Simulation summary

* Ni2Si [Pnma], freestanding 0.37 nm (010) film, 2-layer slab at 300 K, current in the [100] direction: DFT-r2SCAN (remark: not checked against measurements) ballistic Landauer conductance per width 7.14 G₀/nm, area-normalized ballistic conductance 1.50 ×10¹⁵ S/m², ballistic conductance per area normalized to the bulk value 2.20, ratio of electrical conductivity to that of the bulk for a common constant relaxation time 1.81
* ZrSi2 [Cmcm], freestanding 0.99 nm (010) film, 6-atomic-layer slab, both surfaces Si-terminated, unrelaxed spacing of 2.14 Å to the subsurface Zr layer, T = 300 K, transport along [001]: PBEsol on rescaled r2SCAN geometries (remark: not checked against measurements) ballistic Landauer conductance per width 10.4 G₀/nm, area-normalized ballistic conductance 0.823 ×10¹⁵ S/m², ballistic conductance per area normalized to the bulk value 2.18, ratio of electrical conductivity to that of the bulk for a common constant relaxation time 1.44
* IrSi [Pnma], freestanding 1.94 nm (100) film, 21-atomic-layer slab, both surfaces Si-terminated, unrelaxed spacing of 1.00 Å to the subsurface Ir layer, T = 300 K, transport along [001]: DFT-r2SCAN (remark: not checked against measurements) ballistic Landauer conductance per width 9.21 G₀/nm, area-normalized ballistic conductance 0.367 ×10¹⁵ S/m², ballistic conductance per area normalized to the bulk value 1.15, ratio of electrical conductivity to that of the bulk for a common constant relaxation time 1.08
* AuAl2 [Fm-3m], freestanding 1.06 nm (110) film, 5-layer slab at 300 K, current in the [001] direction: PBEsol + non-self-consistent spin-orbit coupling on rescaled r2SCAN geometries (remark: not checked against measurements) conductance per unit width in the ballistic limit (Fermi energy shifted by -0.2 eV) 8.07 G₀/nm, conductance per unit width in the ballistic limit (Fermi energy shifted by -0.1 eV) 7.92 G₀/nm, conductance per unit width in the ballistic limit (Fermi energy shifted by +0.1 eV) 6.07 G₀/nm, conductance per unit width in the ballistic limit (Fermi energy shifted by +0.2 eV) 5.31 G₀/nm